Simulation summary

Na4BaCl6 [Cmcm] by r2SCAN+rVV10 shifted to the HSE06 gap -> photon energy at which the direct absorption coefficient reaches 1 μm⁻¹ 6.66 eV, computed energy difference ΔE (absorption onset minus band gap) 0.33 eV, photon energy at which the direct absorption coefficient reaches 10 μm⁻¹ 7.13 eV, α_dir(589 nm) 0.00 per μm, ideal solar cell efficiency η (thickness L = 0.5 μm, direct absorption) 0.0 %
Cs2Zn3NpF12 (cesium zinc neptunium fluoride) [No. 166] by r2SCAN shifted to the HSE06 gap -> photon energy at which the direct absorption coefficient reaches 1 μm⁻¹ 6.34 eV, computed energy difference ΔE (absorption onset minus band gap) 2.24 eV, photon energy at which the direct absorption coefficient reaches 10 μm⁻¹ 8.18 eV, α_dir(589 nm) 0.00 per μm, ideal solar cell efficiency η (thickness L = 0.5 μm, direct absorption) 0.0 %
(H3O)Ga(H5O2)F5·2H2O [Pc] by r2SCAN+rVV10 shifted to the HSE06 gap -> photon energy at which the direct absorption coefficient reaches 1 μm⁻¹ 8.12 eV, computed energy difference ΔE (absorption onset minus band gap) 0.37 eV, photon energy at which the direct absorption coefficient reaches 10 μm⁻¹ 9.24 eV, α_dir(589 nm) 0.00 per μm, ideal solar cell efficiency η (thickness L = 0.5 μm, direct absorption) 0.0 %
C12H30Cl2N2NiO6 [No. 2] by r2SCAN+rVV10 shifted to the HSE06 gap -> photon energy at which the direct absorption coefficient reaches 1 μm⁻¹ 6.55 eV, computed energy difference ΔE (absorption onset minus band gap) 1.32 eV, photon energy at which the direct absorption coefficient reaches 10 μm⁻¹ 6.78 eV, α_dir(589 nm) 0.00 per μm, ideal solar cell efficiency η (thickness L = 0.5 μm, direct absorption) 0.0 %
silver metaphosphate [No. 62] by r2SCAN shifted to the HSE06 gap -> photon energy at which the direct absorption coefficient reaches 1 μm⁻¹ 4.97 eV, computed energy difference ΔE (absorption onset minus band gap) 1.33 eV, photon energy at which the direct absorption coefficient reaches 10 μm⁻¹ 6.09 eV, α_dir(589 nm) 0.00 per μm, ideal solar cell efficiency η (thickness L = 0.5 μm, direct absorption) 0.0 %
iron phosphate [No. 7] by r2SCAN+U shifted to the HSE06 gap -> photon energy at which the direct absorption coefficient reaches 1 μm⁻¹ 4.38 eV, computed energy difference ΔE (absorption onset minus band gap) 0.02 eV, photon energy at which the direct absorption coefficient reaches 10 μm⁻¹ 4.44 eV, α_dir(589 nm) 0.00 per μm, ideal solar cell efficiency η (thickness L = 0.5 μm, direct absorption) 0.0 %
FrMgNiF6 (francium magnesium nickel fluoride) [No. 74] by r2SCAN+U shifted to the HSE06 gap -> photon energy at which the direct absorption coefficient reaches 1 μm⁻¹ 3.26 eV, computed energy difference ΔE (absorption onset minus band gap) 0.14 eV, photon energy at which the direct absorption coefficient reaches 10 μm⁻¹ 5.24 eV, α_dir(589 nm) 0.00 per μm, ideal solar cell efficiency η (thickness L = 0.5 μm, direct absorption) 1.2 %
BaH4I2O10·2H2O [No. 15] by r2SCAN shifted to the HSE06 gap -> photon energy at which the direct absorption coefficient reaches 1 μm⁻¹ 4.64 eV, computed energy difference ΔE (absorption onset minus band gap) 0.49 eV, photon energy at which the direct absorption coefficient reaches 10 μm⁻¹ 5.13 eV, α_dir(589 nm) 0.00 per μm, ideal solar cell efficiency η (thickness L = 0.5 μm, direct absorption) 0.0 %
RbPbPS4 [No. 19] by r2SCAN+rVV10 shifted to the HSE06 gap -> photon energy at which the direct absorption coefficient reaches 1 μm⁻¹ 3.37 eV, computed energy difference ΔE (absorption onset minus band gap) 0.16 eV, photon energy at which the direct absorption coefficient reaches 10 μm⁻¹ 3.83 eV, α_dir(589 nm) 0.00 per μm, ideal solar cell efficiency η (thickness L = 0.5 μm, direct absorption) 1.7 %
Ba2Cu(AsO4)2 [No. 12] by r2SCAN shifted to the HSE06 gap -> photon energy at which the direct absorption coefficient reaches 1 μm⁻¹ 4.27 eV, computed energy difference ΔE (absorption onset minus band gap) 0.08 eV, photon energy at which the direct absorption coefficient reaches 10 μm⁻¹ 4.27 eV, α_dir(589 nm) 0.00 per μm, ideal solar cell efficiency η (thickness L = 0.5 μm, direct absorption) 0.0 %
LiSCN [Pnma] by r2SCAN shifted to the HSE06 gap -> photon energy at which the direct absorption coefficient reaches 1 μm⁻¹ 5.32 eV, computed energy difference ΔE (absorption onset minus band gap) 0.63 eV, photon energy at which the direct absorption coefficient reaches 10 μm⁻¹ 5.57 eV, α_dir(589 nm) 0.00 per μm, ideal solar cell efficiency η (thickness L = 0.5 μm, direct absorption) 0.0 %
C14H14N4O6 [P-1] by r2SCAN+rVV10 shifted to the HSE06 gap -> photon energy at which the direct absorption coefficient reaches 1 μm⁻¹ 3.77 eV, computed energy difference ΔE (absorption onset minus band gap) 0.33 eV, photon energy at which the direct absorption coefficient reaches 10 μm⁻¹ 4.73 eV, α_dir(589 nm) 0.00 per μm, ideal solar cell efficiency η (thickness L = 0.5 μm, direct absorption) 0.4 %
C16H13ClO3 [No. 2] by r2SCAN+rVV10 shifted to the HSE06 gap -> photon energy at which the direct absorption coefficient reaches 1 μm⁻¹ 3.40 eV, computed energy difference ΔE (absorption onset minus band gap) 0.10 eV, photon energy at which the direct absorption coefficient reaches 10 μm⁻¹ 3.44 eV, α_dir(589 nm) 0.00 per μm, ideal solar cell efficiency η (thickness L = 0.5 μm, direct absorption) 1.4 %
C28H40N2 [P-1] by r2SCAN+rVV10 shifted to the HSE06 gap -> photon energy at which the direct absorption coefficient reaches 1 μm⁻¹ 3.51 eV, computed energy difference ΔE (absorption onset minus band gap) 0.04 eV, photon energy at which the direct absorption coefficient reaches 10 μm⁻¹ 5.14 eV, α_dir(589 nm) 0.00 per μm, ideal solar cell efficiency η (thickness L = 0.5 μm, direct absorption) 0.8 %
gadolinium niobate [No. 13] by r2SCAN shifted to the HSE06 gap -> photon energy at which the direct absorption coefficient reaches 1 μm⁻¹ 5.43 eV, computed energy difference ΔE (absorption onset minus band gap) 0.46 eV, photon energy at which the direct absorption coefficient reaches 10 μm⁻¹ 5.71 eV, α_dir(589 nm) 0.00 per μm, ideal solar cell efficiency η (thickness L = 0.5 μm, direct absorption) 0.0 %
TlAmMo2O8 (thallium americium molybdenum oxide) [No. 126] by r2SCAN shifted to the HSE06 gap -> photon energy at which the direct absorption coefficient reaches 1 μm⁻¹ 3.29 eV, computed energy difference ΔE (absorption onset minus band gap) 0.16 eV, photon energy at which the direct absorption coefficient reaches 10 μm⁻¹ 4.97 eV, α_dir(589 nm) 0.00 per μm, ideal solar cell efficiency η (thickness L = 0.5 μm, direct absorption) 1.8 %
CaPO3F·2H2O [No. 2] by r2SCAN+rVV10 shifted to the HSE06 gap -> photon energy at which the direct absorption coefficient reaches 1 μm⁻¹ 8.00 eV, computed energy difference ΔE (absorption onset minus band gap) 0.80 eV, photon energy at which the direct absorption coefficient reaches 10 μm⁻¹ 9.10 eV, α_dir(589 nm) 0.00 per μm, ideal solar cell efficiency η (thickness L = 0.5 μm, direct absorption) 0.0 %
C6H4O2NBr [No. 2] by r2SCAN+rVV10 shifted to the HSE06 gap -> photon energy at which the direct absorption coefficient reaches 1 μm⁻¹ 3.42 eV, computed energy difference ΔE (absorption onset minus band gap) 0.10 eV, photon energy at which the direct absorption coefficient reaches 10 μm⁻¹ 3.47 eV, α_dir(589 nm) 0.00 per μm, ideal solar cell efficiency η (thickness L = 0.5 μm, direct absorption) 1.6 %
Ba9Nb2O(CN2)N8 [No. 2] by r2SCAN shifted to the HSE06 gap -> photon energy at which the direct absorption coefficient reaches 1 μm⁻¹ 2.87 eV, computed energy difference ΔE (absorption onset minus band gap) 0.12 eV, photon energy at which the direct absorption coefficient reaches 10 μm⁻¹ 3.16 eV, α_dir(589 nm) 0.00 per μm, ideal solar cell efficiency η (thickness L = 0.5 μm, direct absorption) 6.2 %
Rb3Ce2BiTe6 (rubidium cerium bismuth telluride) [No. 12] by r2SCAN+rVV10 shifted to the HSE06 gap -> photon energy at which the direct absorption coefficient reaches 1 μm⁻¹ 4.00 eV, computed energy difference ΔE (absorption onset minus band gap) 1.29 eV, photon energy at which the direct absorption coefficient reaches 10 μm⁻¹ 4.27 eV, α_dir(589 nm) 0.00 per μm, ideal solar cell efficiency η (thickness L = 0.5 μm, direct absorption) 1.2 %
Ag2Co3F8 (silver cobalt fluoride) [No. 12] by r2SCAN+U shifted to the HSE06 gap -> photon energy at which the direct absorption coefficient reaches 1 μm⁻¹ 4.31 eV, computed energy difference ΔE (absorption onset minus band gap) 1.14 eV, photon energy at which the direct absorption coefficient reaches 10 μm⁻¹ 5.55 eV, α_dir(589 nm) 0.00 per μm, ideal solar cell efficiency η (thickness L = 0.5 μm, direct absorption) 0.3 %
LiErW2O8 (lithium erbium tungsten oxide) [No. 13] by r2SCAN shifted to the HSE06 gap (remark: 4f levels left out) -> photon energy at which the direct absorption coefficient reaches 1 μm⁻¹ 5.28 eV, computed energy difference ΔE (absorption onset minus band gap) 0.18 eV, photon energy at which the direct absorption coefficient reaches 10 μm⁻¹ 5.34 eV, α_dir(589 nm) 0.00 per μm, ideal solar cell efficiency η (thickness L = 0.5 μm, direct absorption) 0.0 %
PbVF5 (lead vanadium fluoride) [No. 87] by r2SCAN+U shifted to the HSE06 gap -> photon energy at which the direct absorption coefficient reaches 1 μm⁻¹ 3.62 eV, computed energy difference ΔE (absorption onset minus band gap) 0.75 eV, photon energy at which the direct absorption coefficient reaches 10 μm⁻¹ 3.66 eV, α_dir(589 nm) 0.00 per μm, ideal solar cell efficiency η (thickness L = 0.5 μm, direct absorption) 0.7 %
TlCoCrCl6 (thallium cobalt chromium chloride) [No. 5] by r2SCAN+U+rVV10 shifted to the HSE06 gap -> photon energy at which the direct absorption coefficient reaches 1 μm⁻¹ 3.48 eV, computed energy difference ΔE (absorption onset minus band gap) 0.43 eV, photon energy at which the direct absorption coefficient reaches 10 μm⁻¹ 4.37 eV, α_dir(589 nm) 0.00 per μm, ideal solar cell efficiency η (thickness L = 0.5 μm, direct absorption) 1.2 %
SrCa5Br12 (strontium calcium bromide) [No. 12] by r2SCAN+rVV10 shifted to the HSE06 gap -> photon energy at which the direct absorption coefficient reaches 1 μm⁻¹ 5.95 eV, computed energy difference ΔE (absorption onset minus band gap) 0.19 eV, photon energy at which the direct absorption coefficient reaches 10 μm⁻¹ 6.34 eV, α_dir(589 nm) 0.00 per μm, ideal solar cell efficiency η (thickness L = 0.5 μm, direct absorption) 0.0 %
Rb2NaBiCl6 (rubidium sodium bismuth chloride) [No. 14] by r2SCAN+rVV10 shifted to the HSE06 gap -> photon energy at which the direct absorption coefficient reaches 1 μm⁻¹ 4.97 eV, computed energy difference ΔE (absorption onset minus band gap) 0.14 eV, photon energy at which the direct absorption coefficient reaches 10 μm⁻¹ 5.07 eV, α_dir(589 nm) 0.00 per μm, ideal solar cell efficiency η (thickness L = 0.5 μm, direct absorption) 0.0 %
InPO4·2H2O [No. 14] by r2SCAN shifted to the HSE06 gap -> photon energy at which the direct absorption coefficient reaches 1 μm⁻¹ 6.85 eV, computed energy difference ΔE (absorption onset minus band gap) 0.81 eV, photon energy at which the direct absorption coefficient reaches 10 μm⁻¹ 7.57 eV, α_dir(589 nm) 0.00 per μm, ideal solar cell efficiency η (thickness L = 0.5 μm, direct absorption) 0.0 %
K3HCl2 [P-3m1] by r2SCAN+rVV10 shifted to the HSE06 gap -> photon energy at which the direct absorption coefficient reaches 1 μm⁻¹ 5.42 eV, computed energy difference ΔE (absorption onset minus band gap) 0.61 eV, photon energy at which the direct absorption coefficient reaches 10 μm⁻¹ 5.47 eV, α_dir(589 nm) 0.00 per μm, ideal solar cell efficiency η (thickness L = 0.5 μm, direct absorption) 0.0 %
thortveitite-type magnesium pyroarsenate by r2SCAN shifted to the HSE06 gap -> photon energy at which the direct absorption coefficient reaches 1 μm⁻¹ 5.58 eV, computed energy difference ΔE (absorption onset minus band gap) 0.06 eV, photon energy at which the direct absorption coefficient reaches 10 μm⁻¹ 6.71 eV, α_dir(589 nm) 0.00 per μm, ideal solar cell efficiency η (thickness L = 0.5 μm, direct absorption) 0.0 %
Cs6AuH3Br2 [No. 12] by r2SCAN+rVV10 shifted to the HSE06 gap -> photon energy at which the direct absorption coefficient reaches 1 μm⁻¹ 3.26 eV, computed energy difference ΔE (absorption onset minus band gap) 0.01 eV, photon energy at which the direct absorption coefficient reaches 10 μm⁻¹ 3.94 eV, α_dir(589 nm) 0.00 per μm, ideal solar cell efficiency η (thickness L = 0.5 μm, direct absorption) 2.4 %
C4H14Cl2N2OV [No. 15] by r2SCAN+rVV10 shifted to the HSE06 gap -> photon energy at which the direct absorption coefficient reaches 1 μm⁻¹ 6.61 eV, computed energy difference ΔE (absorption onset minus band gap) 2.32 eV, photon energy at which the direct absorption coefficient reaches 10 μm⁻¹ 6.86 eV, α_dir(589 nm) 0.00 per μm, ideal solar cell efficiency η (thickness L = 0.5 μm, direct absorption) 0.0 %
SrGe7N10 [No. 7] by r2SCAN shifted to the HSE06 gap -> photon energy at which the direct absorption coefficient reaches 1 μm⁻¹ 4.00 eV, computed energy difference ΔE (absorption onset minus band gap) 0.30 eV, photon energy at which the direct absorption coefficient reaches 10 μm⁻¹ 5.05 eV, α_dir(589 nm) 0.00 per μm, ideal solar cell efficiency η (thickness L = 0.5 μm, direct absorption) 0.1 %